Computed values

Q: What does HSE06 ΔSCF on r2SCAN+rVV10 geometries give for a surface Ga atom (bonded to 3 O, and to N of the adsorbate; 1.1 Å below the adsorbate-free surface's top heavy atom) beside intact adsorbed SiH(NMe2)3 on pristine surface of amorphous InGaZnO4 (coverage = 0.86/nm2) (remark: its lab check passed, but had no case like this; one small patch, and a learned potential made the glass; its calibration, in a metal, may not carry over; at best metastable, as a reacted form is lower; a bond of the surface opens)?
A: The binding energy E_b of the gallium 2p3/2 level with respect to the vacuum level of the surface without adsorbates (calibrated to one measured line) is 1123.71 eV.

Q: What does PBEsol ΔSCF on r2SCAN+rVV10 geometries give for (NH2 + H)/GaN(10-10) (one Ga-NH2 bond per top Ga, one N-H bond per top N) (remark: its lab check passed, but had no case like this; its calibration, in a metal, may not carry over)?
A: The Ga 2p3/2 binding energy (interior line, about 6 Å deep, referenced to the vacuum level, calibrated to one measured line) is 1120.82 eV.

Q: What does PBEsol ΔSCF on r2SCAN+rVV10 geometries give for a surface Ga atom (bonded to 3 As, and to O of the adsorbate; 0.4 Å below the adsorbate-free surface's top heavy atom) beside intact adsorbed acetylacetone (enol) on clean (110)-oriented GaAs surface (coverage = 0.74/nm2) (remark: its lab check passed, but had no case like this; its calibration, in a metal, may not carry over)?
A: The binding energy E_b of the gallium 2p3/2 level with respect to the vacuum level of the surface without adsorbates (calibrated to one measured line) is 1121.84 eV.

Q: What does r2SCAN ΔSCF on r2SCAN+rVV10 geometries give for a bare (010)-oriented β-Ga2O3 surface (remark: its lab check passed, but had no case like this; the surface is metastable, as it has a lower form; its calibration, in a metal, may not carry over)?
A: The Ga 2p3/2 binding energy (interior line, about 4 Å deep, referenced to the vacuum level, calibrated to one measured line) is 1123.11 eV.